Simulation summary

rev-vdW-DF2 predicts that the surface step from the adsorbed cyclopentadienyl ring to the CHCHCHCHCH adsorbate on molybdenum (110) (remark: this method missed its lab check) has an activation barrier from the adsorbed reactant of 0.63 eV. DD-RSH-CAM predicts that Rh replacing In (Rh_In) in rhombohedral IGZO (space group No. 160) has an emission width at 300 K (electron capture at charge +1) of 0.60 eV.